{"compound": "Na11Te4F3", "space_group": "I-4m2", "system": "metal: Na", "method": "DFT (r2SCAN)", "reduction limit against Na [V]": 0.00, "capacity for Na of the first step of reduction [mAh/g]": 0, "oxidation limit against Na [V]": 1.65, "capacity for Na of the first step of oxidation [mAh/g]": 54}